Computed values

r²SCAN with HSE06's shift predicts that amorphous Ge14Se58S14Te14 (remark: a learned potential made the glass) has a n at 1550 nm of 2.669.
r²SCAN with HSE06's shift gives a-As42S58 (remark: a learned potential made the glass) a n at 1550 nm of 2.474.
r²SCAN with HSE06's shift gives amorphous In8Se72Te20 (remark: a learned potential made the glass) a n at 1550 nm of 3.331.
r²SCAN with HSE06's shift gives a-Ge6Se94 (remark: a learned potential made the glass) a n at 1550 nm of 2.613.
r²SCAN with HSE06's shift predicts that a-Ge29Se71 (remark: a learned potential made the glass) has a n at 1550 nm of 2.397.
r²SCAN with HSE06's shift predicts that a-Ge30As10Te60 (remark: a learned potential made the glass) has a n at 1550 nm of 4.388.
r²SCAN with HSE06's shift gives amorphous Ge33Sb20Se41S6 (remark: a learned potential made the glass) a n at 1550 nm of 3.819.
r²SCAN with HSE06's shift gives amorphous Ge24Sb15Se40Te21 (remark: a learned potential made the glass) a n at 1550 nm of 3.350.
r²SCAN with HSE06's shift gives a-As38Sb21Te27Se14 (remark: a learned potential made the glass) a n at 1550 nm of 4.361.
r²SCAN with HSE06's shift predicts that amorphous Ge17Te54Se20S9 (remark: a learned potential made the glass) has a n at 1550 nm of 3.769.
r²SCAN with HSE06's shift predicts that amorphous Sb25Ga24Te51 (remark: a learned potential made the glass) has a n at 1550 nm of 4.302.
r²SCAN with HSE06's shift predicts that a-Ga8Ge12Sb14Te66 (remark: a learned potential made the glass) has a n at 1550 nm of 4.501.